Calculated properties

We ran PET-OMat-S (machine-learned potential) on Pt2Pd2Ni2AlGa [Pmmm] (superlattice with 2/2 periodicity) and found that its formation enthalpy is -0.5 eV atom⁻¹.
We ran GGA-PBEsol on CaHgGe [P63/mmc] and found that its mean atomic volume is 24 Å^3/atom.
We ran GGA-PBEsol on Sn4SPoTe2 [Fmm2] and found that its calculated electronic band gap is 0.0 eV.
We ran revTPSS on KHSO3 [P-1] and found that its calculated electronic band gap is 5.2 eV.
We ran HSE on CaCdP [C2/m] and found that its formation enthalpy is -0.8 eV atom⁻¹.
When CuAgC4N6 [Amm2] (superlattice with 2/2 periodicity) is calculated with EV93, the m_e* is 0.51 m_0.
When GePoTe [P21/m] is calculated with HSE, the average DOS within approximately ±0.4 eV of the Fermi level is 0.305 states/eV per atom.
We ran HSE on In4Bi [P-3m1] and found that its calculated electronic band gap is 0.0 eV.
We ran r2SCAN+rVV10 on Zr4Co4NiPd [Pmmm] (superlattice with 1/1 periodicity) and found that its average DOS within approximately ±0.4 eV of the Fermi level is 0.973 states/eV per atom.
We ran r²SCAN on CaMgCu2 [P4/mmm] and found that its formation enthalpy is 0.0 eV atom⁻¹.
We ran M08-HX on InAsSSe2 [P3m1] and found that its calculated electronic band gap is 2.9 eV.
We ran r²SCAN on TiFeIrGa [F-43m] and found that its mean atomic volume is 13 Å^3/atom.
When Nb3V3Ru2 [Amm2] (superlattice with 1/1 periodicity) is calculated with r²SCAN, the mean atomic volume is 15 Å^3/atom.
We ran rVV10 on NbMoAs4 [P2/m] (superlattice with 1/1 periodicity) and found that its calculated electronic band gap is 0.0 eV.
When Cu3Ru3Ir2 [P-3m1] (superlattice with 2/2 periodicity) is calculated with PET-OMAD-S (machine-learned potential), the B_0 is 249 GPa.
When B1 lead(II) selenide is calculated with DFT-LDA, the B_0 is 59 GPa. Measurements on it find a bulk modulus of 48.5 GPa.
We ran r2SCANh on PbSeS [P21212] (superlattice with 2/2 periodicity) and found that its median optical transition energy E_med is 4.333 eV.
We ran HSE on Zr6CN2 [P-31m] and found that its formation enthalpy is -1.1 eV atom⁻¹.
When SrPd2GaSi [P4/nmm] is calculated with HSE, the average DOS within approximately ±0.4 eV of the Fermi level is 0.454 states/eV per atom.
We ran r²SCAN on ScInN2 [P-421m] (superlattice with 2/2 periodicity) and found that its mean atomic volume is 16 Å^3/atom.
We ran WC on FePd2Ag [P4/mmm] and found that its average DOS within approximately ±0.4 eV of the Fermi level is 0.706 states/eV per atom, its DOS spin polarization near E_F is -51.15 %, its maximum spin magnetic moment on a single atom is 2.943 Bohr magnetons, its E_MAE (easy axis > 0) is -0.043 meV atom⁻¹, its magnetocrystalline anisotropy energy density (positive for an easy axis) is -0.479 MJ/m³ and its orbital moment of the most magnetic element is 0.076 Bohr magnetons.
We ran GGA-PBEsol on PdPtNi6 [P-3m1] (2 + 2 superlattice) and found that its formation enthalpy is 0.0 eV atom⁻¹.
When Pb2SeS [P4/mmm] (superlattice with 3/3 periodicity) is calculated with GGA-PBEsol (remark: doubtful: the k-mesh, or the interpolation on it, may be too coarse), the density is 8.080 g/cm³, the average nearest-neighbour interatomic distance is 2.945 Å, the a-axis lattice constant is 4.264 Å, the cell length c is 17.81 Å, the average bond length from Se to its 6 closest atoms is 3.018 Å and the average bond length from S to its 6 closest atoms is 2.983 Å.
We ran PBEsol+SOC on CsLaS2 [R-3m] and found that its m_e* is 0.55 m_0.
We ran HSE on CoPb2 [I4/mcm] and found that its calculated electronic band gap is 0.0 eV.
We ran GGA-PBEsol on BaSrRuNbO6 [F-43m] (superlattice with 1/1 periodicity) and found that its magnetization M is 0.1 μ_B/atom.
When MgCdSe2 [I-42d] is calculated with HSE, the calculated electronic band gap is 2.5 eV.
When BaSrO4 [C2/m] (superlattice with 1/1 periodicity) is calculated with GW (G0W0 from r2SCAN) (remark: doubtful: the cells may differ in a second way, such as a distortion that only some of them made, so their differences needn't come from the stated change), the calculated electronic band gap is 4.5 eV.
When MgCdTe2 [P4/mmm] is calculated with r²SCAN, the mean atomic volume is 27 Å^3/atom.
When CrFeNi8 [P4/m] (superlattice with 1/1 periodicity) is calculated with MS0, the calculated electronic band gap is 0.0 eV.
We ran HISS on YOs2 [Fd-3m] and found that its average DOS within approximately ±0.4 eV of the Fermi level is 0.682 states/eV per atom.
We ran GLLB-SC on ZnSiPSb [Cc] and found that its calculated electronic band gap is 1.5 eV.